Computed values

## LiGeNbO5 (Pnma)
HSE results
computed bandgap energy: 5.25 eV

## hexagonal hafnium diboride
G₀W₀@r2SCAN results
quasiparticle band narrowing at the Fermi energy (G₀W₀ on top of r²SCAN): -1 %
occupied bandwidth from G₀W₀ on top of r²SCAN: 14.38 eV
Z(E_F) from r2SCAN-based G0W0: 0.783

## N8Sc3Zr5 (R-3m)
r²SCAN results
K_0: 244 GPa

## TaTi (P21/m)
r²SCAN results
shear modulus: 49 GPa
Young's modulus: 131 GPa